First-principles data

Ga6AlSb7 (space group Imm2) by r2SCAN -> average electron effective mass 0.03 m0
Ge3Si5 (space group Cm), +3% uniaxial strain along [100] by PBEsol (remark: doubtful: the gap is so narrow that the bands may be inverted) -> average electron effective mass 0.25 m0
BeCdSSe (space group R3m) by WC -> average electron effective mass 0.18 m0
AsB3O6 (space group C2), +3% uniaxial deformation along [001] by PBEsol -> average electron effective mass 1.46 m0
Ga3Al2Sb5 (space group R3m) by PBE+D4 -> average electron effective mass 0.03 m0
SnGeC2 (space group Cm), (001) biaxial strain, ε = +1% by optB88-vdW -> average electron effective mass 0.18 m0
Ca2CrO2Cl2 (space group I4/mmm) by PBE (remark: not the ground state; doubtful) -> average electron effective mass 0.66 m0
YScAl4N6 (space group Cm), on the lattice of YScGa4N6 by mBJ -> average electron effective mass 1.11 m0
TiSi3O8 (space group P-4m2), +2% strain along [001], no Poisson relaxation by PBEsol+D3(BJ)-ATM -> average electron effective mass 3.38 m0
Si2N2O (space group Cmc21), at 20 GPa by PBEsol -> average electron effective mass 0.88 m0
BaSrTi2O6 (space group Pm), P = 3 GPa by PBEsol -> average electron effective mass 0.60 m0
Pb2ZrTiO6 (space group P4/mmm) by PBEsol (remark: doubtful) -> average electron effective mass 0.75 m0
cubic Sr2NiWO6 (space group Fm-3m) by PBEsol (remark: doubtful) -> average electron effective mass 0.65 m0
InNbO4 (space group Cmmm) by PBEsol -> average electron effective mass 0.64 m0
In2GaAlO6 (space group Cm), shear strain of +4.5% between the [100] and [010] directions by PBEsol -> average electron effective mass 0.21 m0
KTlBr2 (space group P-3m1) by PW91 -> average electron effective mass 0.38 m0
SiC (space group P-6m2), -2% uniaxial deformation along [1-100] by GFN1-xTB (tight binding) (remark: doubtful: this method may have relaxed the cell to another structure than the given one) -> average electron effective mass 0.83 m0; vs expt.: unstrained SiC (α, wurtzite, P63mc): electron mass = 0.6 m_e
SrAl2HfO6 (space group P4/mmm) by PBE -> average electron effective mass 0.60 m0
SnMgSiGeN4 (space group Cm) by mBJ -> average electron effective mass 0.71 m0
LiH2OBr (space group Cmcm) by PBEsol+D3 -> average electron effective mass 0.37 m0
In4Ga4P5As3 (space group Cm), +1.6% uniaxial deformation along [010] by PBE+D3(BJ) -> average electron effective mass 0.05 m0
Ba3Ti2SnO9 (space group Cmmm), (001) biaxial strain, ε = -1% by PBE (remark: doubtful) -> average electron effective mass 1.55 m0
B3 AgBr, +1.5% biaxial (001) strain at constant perpendicular cell length by LDA -> average electron effective mass 0.19 m0; vs expt.: unstrained AgBr (Fm-3m): electron mass = 0.289 m_e
CdSn2ZnO4 (space group P4mm), lattice parameters set to MgSn2ZnO4 values by PBE+D3(BJ) -> average electron effective mass 0.37 m0
CdZnMo2O8 (space group P2), +1.6% biaxial strain in the (100) plane by GLLB-SC -> average electron effective mass 1.93 m0
BaLa2HfO6 (space group R32) by PBEsol -> average electron effective mass 0.51 m0
HfTiPt2S8 (space group C2/m) by PBE (remark: doubtful: the gap is so narrow that the bands may be inverted) -> average electron effective mass 0.45 m0
Si8CGe7 (space group C2), +1.5% biaxial (001) strain at constant perpendicular cell length by GFN1-xTB (tight binding) (remark: doubtful) -> average electron effective mass 0.21 m0
ZrSnS3Se (space group P3m1) by r2SCAN+D3(BJ) -> average electron effective mass 0.57 m0
Pb2InNbO6 (space group Amm2) by LDA -> average electron effective mass 0.77 m0
GeZrO4 (space group Pmmn) by WC -> average electron effective mass 0.29 m0
Ba2SrWO6 (space group R-3) by PBEsol -> average electron effective mass 0.80 m0